Calculated properties

compound & space group & system & method & remark & maximum zone-center phonon frequency (no LO-TO splitting) [cm-1] \\
\hline
vanadium tantalum germanide VTaGe$_4$ & C2/m & P = 20 GPa & HSE12s & without LO-TO splitting & 319 \\